Task: estimate the DFT (r2SCAN) result for orthorhombic AlLa2Si3 [Imm2].
Answer: hyperbolic bandwidth 0.00 eV and mean interband ε″ (800–2500 nm) 34

Task: estimate the DFT (r2SCAN) result for tetragonal In7Rh5 [I4mm].
Answer: hyperbolic bandwidth 0.00 eV and mean interband ε″ (800–2500 nm) 46

Q: What does DFT (r2SCAN) give for tetragonal WTiN2 [P4/mmm]?
A: The hyperbolic bandwidth is 0.00 eV and the mean interband ε″ (800–2500 nm) is 37.

Task: estimate the DFT (r2SCAN) result for orthorhombic GaInCu [Pmmm].
Answer: hyperbolic bandwidth 0.00 eV and mean interband ε″ (800–2500 nm) 39

Q: What does DFT (r2SCAN) give for monoclinic Ga2InZn [P21/m]?
A: The hyperbolic bandwidth is 0.00 eV and the mean interband ε″ (800–2500 nm) is 84.

Q: What does DFT (r2SCAN) give for tetragonal SnGa3Au4La2 [P-4m2]?
A: The hyperbolic bandwidth is 0.00 eV and the mean interband ε″ (800–2500 nm) is 26.

Task: estimate the DFT (r2SCAN) result for Ti5Nb2 [C2/c].
Answer: hyperbolic bandwidth 0.00 eV and mean interband ε″ (800–2500 nm) 51

Q: What does DFT (r2SCAN) give for tetragonal RhNi2Cr [P4/mmm]?
A: The hyperbolic bandwidth is 0.00 eV and the mean interband ε″ (800–2500 nm) is 43.

Q: What does r²SCAN+rVV10 give for monoclinic Ba4Se2IBr [P2/m]?
A: The hyperbolic bandwidth is 0.00 eV and the mean interband ε″ (800–2500 nm) is 2.5.

Q: What does DFT (r2SCAN) give for YMg4Ag [P-62m]?
A: The hyperbolic bandwidth is 0.00 eV and the mean interband ε″ (800–2500 nm) is 44.

Q: What does DFT (r2SCAN) give for La5Ru2Ga [I4/mcm]?
A: The hyperbolic bandwidth is 0.00 eV and the mean interband ε″ (800–2500 nm) is 48.

Task: estimate the DFT (r2SCAN) result for orthorhombic Ru2LaPN [Cmcm].
Answer: hyperbolic bandwidth 0.00 eV and mean interband ε″ (800–2500 nm) 37

Q: What does r²SCAN+rVV10 give for hexagonal In6PdSb2 [P-62m]?
A: The hyperbolic bandwidth is 0.00 eV and the mean interband ε″ (800–2500 nm) is 75.

Task: estimate the DFT (r2SCAN) result for trigonal Ti8Ge2C3N3 [P-3m1].
Answer: hyperbolic bandwidth 0.00 eV and mean interband ε″ (800–2500 nm) 42

Q: What does DFT (r2SCAN) give for trigonal Ta2LaBa3O9 [P-3m1]?
A: The hyperbolic bandwidth is 0.00 eV and the mean interband ε″ (800–2500 nm) is 0.76.

Q: What does DFT (r2SCAN) give for CuAu5Zn6 [Immm]?
A: The hyperbolic bandwidth is 0.00 eV and the mean interband ε″ (800–2500 nm) is 18.

Task: estimate the r²SCAN+rVV10 result for monoclinic AsN2Se2 [C2/m].
Answer: hyperbolic bandwidth 0.63 eV and mean interband ε″ (800–2500 nm) 2.3

Task: estimate the DFT (r2SCAN) result for tetragonal Al6GaCu [P4/mmm].
Answer: hyperbolic bandwidth 0.00 eV and mean interband ε″ (800–2500 nm) 66

Task: estimate the DFT (r2SCAN) result for tetragonal Ga2Sc3 [P4/mbm].
Answer: hyperbolic bandwidth 0.00 eV and mean interband ε″ (800–2500 nm) 44

Task: estimate the DFT (r2SCAN) result for Ca2RhGa6 [C2/m].
Answer: hyperbolic bandwidth 0.00 eV and mean interband ε″ (800–2500 nm) 43

Q: What does r²SCAN+rVV10 give for tetragonal IrNiBa2Si2 [P-4m2]?
A: The hyperbolic bandwidth is 0.00 eV and the mean interband ε″ (800–2500 nm) is 24.

Q: What does DFT (r2SCAN) give for Y4NiIr2 [R-3m]?
A: The hyperbolic bandwidth is 0.00 eV and the mean interband ε″ (800–2500 nm) is 25.

Task: estimate the r²SCAN+rVV10 result for trigonal NbTaCuS4 [P3m1].
Answer: hyperbolic bandwidth 0.26 eV and mean interband ε″ (800–2500 nm) 2.5

Task: estimate the DFT (r2SCAN) result for hexagonal Li2Sb [P-62c].
Answer: hyperbolic bandwidth 0.33 eV and mean interband ε″ (800–2500 nm) 12

Task: estimate the DFT (r2SCAN) result for rhombohedral AlZn4Mg2Ba [R-3m].
Answer: hyperbolic bandwidth 0.00 eV and mean interband ε″ (800–2500 nm) 38

Q: What does DFT (r2SCAN) give for TaNb12Pt3 [Pmmm]?
A: The hyperbolic bandwidth is 0.00 eV and the mean interband ε″ (800–2500 nm) is 71.

Task: estimate the DFT (r2SCAN) result for ZnAl [R-3m].
Answer: hyperbolic bandwidth 0.00 eV and mean interband ε″ (800–2500 nm) 32

Q: What does DFT (r2SCAN) give for tetragonal PtZr2 [I4/mcm]?
A: The hyperbolic bandwidth is 0.00 eV and the mean interband ε″ (800–2500 nm) is 57.

Task: estimate the DFT (r2SCAN) result for Mg5Ga4Sn [P4/mmm].
Answer: hyperbolic bandwidth 0.00 eV and mean interband ε″ (800–2500 nm) 27

Task: estimate the DFT (r2SCAN) result for rhombohedral Pt3Sr2Ge [R-3m].
Answer: hyperbolic bandwidth 0.00 eV and mean interband ε″ (800–2500 nm) 38

Q: What does DFT (r2SCAN) give for tetragonal ZnCuTa2 [P4mm]?
A: The hyperbolic bandwidth is 0.00 eV and the mean interband ε″ (800–2500 nm) is 33.

Q: What does DFT (r2SCAN) give for orthorhombic Ga4Zn2La [Cmmm]?
A: The hyperbolic bandwidth is 0.00 eV and the mean interband ε″ (800–2500 nm) is 59.